{"formula": "PtVSi", "sg": "F-43m", "xc": "PBE", "magnetic moment per atom [μB/atom]": 0.56}
{"formula": "Li2Ag3FeF8", "sg": "R-3m", "xc": "r2SCAN", "magnetic moment per atom [μB/atom]": 0.36}
{"formula": "CaPbRu2O6", "sg": "Imm2", "case": "lattice parameters set to SrPbRu2O6 values", "xc": "PBE", "magnetic moment per atom [μB/atom]": 0.35}
{"formula": "InVSe4", "sg": "P21/c", "case": "spins alternating (001) planes", "xc": "r2SCAN", "magnetic moment per atom [μB/atom]": 0.00}
{"formula": "PdNi7", "sg": "P2/m", "case": "+3% (001) biaxial strain, out-of-plane dimension fixed", "xc": "LDA", "magnetic moment per atom [μB/atom]": 0.60}
{"formula": "Cu2Mn2AsSb", "sg": "P21/m", "case": "under uniaxial strain of -4.5% in the [100] direction", "xc": "PBE", "magnetic moment per atom [μB/atom]": 1.26}
{"formula": "Gd2EuO3", "sg": "Imm2", "case": "under uniaxial strain of +4.5% in the [100] direction", "xc": "HSE03", "magnetic moment per atom [μB/atom]": 0.00}
{"formula": "Mg3FeF8", "sg": "Cmmm", "case": "+1.8% shear deformation between [010] and [100]", "xc": "PBEsol", "magnetic moment per atom [μB/atom]": 0.33}
{"formula": "FeCoGa2", "sg": "P4/mmm", "case": "lattice parameters set to FePtGa2 values", "xc": "SCAN", "magnetic moment per atom [μB/atom]": 0.83}
{"formula": "MnTiO3", "sg": "Imma", "xc": "PBE", "remark": "not the ground state", "magnetic moment per atom [μB/atom]": 1.00}
{"formula": "V7MnO12F4", "sg": "Amm2", "xc": "PBE+U", "magnetic moment per atom [μB/atom]": 0.58}
{"formula": "GdPtGe2", "sg": "Immm", "xc": "PBE+U", "magnetic moment per atom [μB/atom]": 0.00}
{"formula": "filled skutterudite LaFe4Sb12", "xc": "PBE", "magnetic moment per atom [μB/atom]": 0.06}
{"formula": "NiO", "sg": "R-3m", "case": "+1.8% shear deformation between [11-20] and [1-100]", "xc": "PBE", "magnetic moment per atom [μB/atom]": 0.00}
{"formula": "SrFeO2", "sg": "P4/mmm", "xc": "PBEsol", "magnetic moment per atom [μB/atom]": 0.76}
{"formula": "CoF2", "sg": "P42/mnm", "case": "(001) biaxial strain, ε = +0.8%", "xc": "r2SCAN+rVV10", "magnetic moment per atom [μB/atom]": 1.00}